Computed values

Within DFT (r2SCAN), ZnSc₂S₄ (zinc scandium sulfide) in Fd-3m, #227 is found to have a me* of 0.33 m0.
Ag2CuSiTe4 in I-4 was studied in r2SCAN+rVV10, where its elastic constant C11 equals 63.7 GPa, its elastic constant C12 equals 52.8 GPa, its elastic constant C13 equals 49.5 GPa, its elastic constant C33 equals 59.5 GPa, its elastic constant C44 equals 15.8 GPa and its elastic constant C66 equals 20.0 GPa.
Within DFT (r2SCAN), the Y-Zn-In compound Y₂ZnIn in Fm-3m, #225 is found to have a free-carrier plasma frequency of 3.35 eV, a vF,rms of 3.93 ×10⁵ m/s and a resistivity–mean free path product (ρλ) of 18.7 ×10⁻¹⁶ Ω m².
Within r2SCAN+rVV10, PbCdIn₂Cl₆ (lead cadmium indium chloride) in P4mm, #99 is found to have a VB1–VB2 splitting of 0.29 eV.
Within r2SCAN+rVV10, ordered SrSe₀.₅S₀.₅ in R-3m, #166 is found to have a Pugh's ratio B/G of 1.51, a longitudinal acoustic velocity of 4.79 km/s, a transverse sound velocity of 2.84 km/s, a Debye-averaged speed of sound of 3.15 km/s, a Debye temperature of 306 K and a κ_min of 0.62 W m-1 K-1.
Within DFT (r2SCAN), Ti₅Sb (titanium antimonide) in P-62m, #189 is found to have a magnetic moment per atom of 0.01 Bohr magnetons per atom.
Mg₂ScPN₄ in Pmn2₁, #31 was studied in DFT (r2SCAN), where its Pugh's ratio B/G equals 2.09, its longitudinal acoustic velocity equals 8.88 km/s, its transverse sound velocity equals 4.80 km/s, its Debye-averaged speed of sound equals 5.35 km/s, its Debye temperature equals 702 K and its κ_min equals 2.0 W m-1 K-1.
Within DFT (r2SCAN), the Y-Co-In compound Y₃CoIn in P-1, #2 is found to have a magnitude of e²qQ/h at the In site of 184 MHz and a highest pure quadrupole resonance frequency of indium of 29.0 MHz.
Within DFT (r2SCAN), the Y-Pt-Sn compound Y₄Pt₃Sn in Pmm2, #25 is found to have an interband ε2 at 3 eV of 11 and an interband ε2 at 5 eV of 8.0.
Within DFT (r2SCAN), Ca₃Y₅S₈ (calcium yttrium sulfide) in R-3m, #166 is found to have a free-carrier plasma frequency of 4.38 eV, a vF,rms of 6.76 ×10⁵ m/s, a resistivity–mean free path product (ρλ) of 18.5 ×10⁻¹⁶ Ω m², a minimum plasma energy ħω_p of 4.05 eV, a largest intraband plasma frequency of 4.53 eV and a ρ0λ along the best axis of 17.3 ×10⁻¹⁶ Ω m².
RbAcTiS₄ (rubidium actinium titanium sulfide) in P2₁/m, #11 was studied in r2SCAN+rVV10 shifted to the HSE06 gap, where its long-wavelength limit of the optical refractive index n∞ equals 2.21, its high-frequency relative permittivity equals 4.90, its refractive index at 589 nm equals 2.34, its birefringence Δn at long wavelengths equals 0.115, its birefringence (λ = 589 nm) equals 0.143 and its Abbe value equals 13.
Pb₄O(BO₃)(PO₄) in P2₁/c, #14 was studied in DFT (r2SCAN), where its energy above the convex hull equals 0.0 meV atom⁻¹, its cohesive energy equals 5.01 eV atom⁻¹, its density equals 7.72 g cm⁻³ and its formation energy with SOC equals -1.809 eV atom⁻¹.
Within r2SCAN+U, YbCu3Fe4O12 in Im-3 is found to have an occupation n_5d per Yb atom of 1.0, a mean energy of the filled ytterbium 5d states measured from the Fermi level of -3.55 eV, an occupation n_4f per Yb atom of 13.1, a mean energy of the filled ytterbium 4f states measured from the Fermi level of -1.88 eV, an occupation n_3d per Cu atom of 9.1 and a mean energy of the filled copper 3d states measured from the Fermi level of -3.99 eV.
Within DFT (r2SCAN), Y₃Ga₄Ge₂ (yttrium gallium germanide) in C2/m, #12 is found to have an occupation n_4s per Ge atom of 1.2, a mean energy of the filled germanium 4s states measured from the Fermi level of -9.51 eV, an occupation n_4p per Ge atom of 2.9 and a mean energy of the filled germanium 4p states measured from the Fermi level of -3.53 eV.
Within DFT (r2SCAN), the Y-Ru-Ga compound Y₄Ru₃Ga in P4/mmm, #123 is found to have a bare intraband plasma frequency ħω_p of 4.95 eV, a lowest principal unscreened plasma frequency of 4.81 eV, an energy of the lowest plasmon mode of 11.63 eV, a plasmonic figure of merit −ε′/ε″ at 633 nm of 0.22, a total solar absorptance of an opaque surface of 42 % and a T_lum (film thickness 10 nm) of 33 %.
Within DFT (r2SCAN), Cs₂HgCdF₆ (cesium mercury cadmium fluoride) in Fm-3m, #225 is found to have an energy above the convex hull of 1 meV atom⁻¹, a cohesive energy of 3.28 eV atom⁻¹, a density of 6.19 g cm⁻³ and a formation energy with SOC of -2.459 eV atom⁻¹.